{"formula": "ErBe13", "sg": "Fm-3c", "xc": "r2SCAN meta-GGA", "interband ε2 (3 eV)": 14, "interband ε2 (5 eV)": 12}
{"formula": "Sc2Mn4Al3C3", "sg": "C2/c", "xc": "r2SCAN meta-GGA", "field gradient Vzz (Sc) [×10²¹ V/m²]": -1.20, "field gradient's asymmetry (Sc)": 0.36, "quadrupole coupling size (Sc) [MHz]": 6.37, "highest NQR line (Sc) [MHz]": 1.35}
{"formula": "Ti7S12", "sg": "P-1", "xc": "HSE06 hybrid DFT", "theoretical band gap [eV]": 0.00}
{"formula": "ScZr2Te4", "sg": "C2/m", "xc": "r2SCAN+rVV10", "states at the Fermi level [per eV per atom]": 0.46}
{"formula": "InRhTiZn", "sg": "F-43m", "xc": "r2SCAN meta-GGA", "bulk modulus [GPa]": 150}
{"formula": "AgF6InSr", "sg": "P42nm", "xc": "r2SCAN meta-GGA", "electrons per atom (filled shells, Ag 4d)": 10, "band centre from the valence band top (filled shells, Ag 4d) [eV]": -0.66, "electrons per atom (filled shells, In 5s)": 0.4, "band centre from the valence band top (filled shells, In 5s) [eV]": -6.28, "electrons per atom (filled shells, In 5p)": 0.5, "band centre from the valence band top (filled shells, In 5p) [eV]": -4.70}
{"formula": "K3Nd3PaS8", "sg": "R-3m", "xc": "r2SCAN+rVV10", "effective density of valence states at 300 K [per cm³]": 6.4e+20, "distance to the next valence band of its spin [eV]": 2.31, "distance to the valence top of the other spin [eV]": 2.32}
{"formula": "Ru5Al4Sn", "sg": "P4/mmm", "xc": "r2SCAN meta-GGA", "energy of formation [eV per atom]": -0.57}
{"formula": "AsBi3Y4", "sg": "Cmmm", "xc": "r2SCAN+rVV10", "remark": "metallic, and in good metals electrons carry most of the heat", "bulk over shear modulus": 1.59, "longitudinal sound speed [km/s]": 4.00, "transverse sound speed [km/s]": 2.34, "mean sound speed [km/s]": 2.60, "Debye temperature [K]": 250, "minimum lattice thermal conductivity [W/(m K)]": 0.51}
{"formula": "IKO6Ti", "sg": "P312", "xc": "r2SCAN meta-GGA", "distance to the next valence band [eV]": 0.28}
{"formula": "RbS2SeSn", "sg": "P-1", "case": "119Sn nuclear gamma resonance (NGR) spectrum", "xc": "r2SCAN+rVV10", "isomer shift against CaSnO3 or SnO2 (Sn) [mm/s]": 1.34, "quadrupole splitting (Sn) [mm/s]": 0.48, "field gradient Vzz (Sn) [×10²¹ V/m²]": -5.64, "field gradient's asymmetry (Sn)": 0.39}
{"formula": "Ag3AlCa", "sg": "P63/mmc", "xc": "r2SCAN meta-GGA", "interband ε2 (3 eV)": 6.1, "interband ε2 (5 eV)": 3.9}
{"formula": "CaFeOS", "sg": "P63mc", "xc": "HSE06 hybrid DFT", "theoretical least direct gap [eV]": 3.00}
{"formula": "La7Ta3W4O30", "sg": "P-1", "xc": "r2SCAN meta-GGA", "energy of formation [eV per atom]": -3.24}
{"formula": "Co2Ga2Zn", "sg": "P4/mbm", "xc": "r2SCAN meta-GGA", "volume [Å³ per atom]": 12.9}
{"formula": "NaO6Rb3Se2", "sg": "P-3m1", "xc": "r2SCAN meta-GGA", "field gradient Vzz (O) [×10²¹ V/m²]": 13.8, "field gradient's asymmetry (O)": 0.09, "quadrupole coupling size (O) [MHz]": 8.56, "highest NQR line (O) [MHz]": 2.56}